| formula | space group | case | functional | remark | result |
|---|---|---|---|---|---|
| Nb3WMo6 | P21/m | (010) surface, 9.0 Å film | HSE | doubtful: it includes the strain energy of another functional's geometry | surface energy 3.08 J/m2 |
| Mg2Rh(001) | No. 63 | 13.4 Å thick film | PET-OMAD-S (machine-learned potential) | - | surface energy 0.83 J/m2 |
| Cd2ZnS2Te(010) | No. 44 | 6.3 Å thick film | HSE12+SOC | - | ionization energy 5.68 eV |
| Ge9C(100) | No. 44 | 5.8 Å thick film | vdW-DF2 | - | calculated band gap 0.00 eV |
| AgVO3 | No. 204 | - | GGA-PBEsol | - | energy of formation -1.59 eV/atom |
| Sr8Ag(001) | No. 139 | 4.4 Å thick film | HISS | - | calculated band gap 0.00 eV |
| Ir5CoAl4 | - | (110) film, about 8 Å thick | r²SCAN | - | density of states within about 0.2 eV of the Fermi level 0.546 states/eV per atom; spin polarisation near the Fermi level -7.94 %; largest spin moment on one atom 2.217 μB |
| CoPt4Ni4 | I4/mmm | (100) surface, 4.0 Å film | r²SCAN | - | density of states within about 0.2 eV of the Fermi level 0.900 states/eV per atom; spin polarisation near the Fermi level -64.96 %; largest spin moment on one atom 2.276 μB |
| CaNb2O6 | No. 12 | neutral oxygen-site vacancy (VO) (site 1 of 3), 36 atoms per supercell, pure elements as reference | GGA-PBEsol | - | defect formation energy 6.15 eV |
| Ag2IrF6 | No. 162 | lead on the silver site (PbAg), with 8.33% lead | HSE | - | net spin moment of the cell 5 μB; largest spin moment on one atom 0.516 μB |
| Ti2CoCu3Al2 | Pm | Zn substituting for Al (5-fold site), 1 in 8 | PET-MAD-S 1.6 (machine-learned potential) | - | substitution energy 0.60 eV |
| Y4Zr3O12 | No. 2 | tantalum on the zirconium site (TaZr) (site 2 of 2), on 1 of 6 sublattice sites | r2SCAN+rVV10 | doubtful: it includes the strain energy of another functional's geometry | substitution energy 3.24 eV |
| ZrNb2N3 | No. 187 | neutral nitrogen-site vacancy (VN) (site 1 of 3), 48 atoms per supercell | r²SCAN | - | mean outward shift of the defect site's first shell of neighbours 0.007 Å; largest shift of a host atom 0.037 Å |
| BeAg2SiTe4 | I-4 | Au substituting for Ag (site 1 of 2), 1 in 16 | GGA-PBEsol | - | substitution energy 0.22 eV |
| HfNb2Si2(100) | No. 127 | 10.2 Å thick film | HSE | doubtful: it includes the strain energy of another functional's geometry | surface energy 2.90 J/m2 |
| CuGa2AsSe2(010) | No. 36 | 10.3 Å thick film | r2SCAN+D3(BJ)-ATM | - | surface energy 0.46 J/m2 |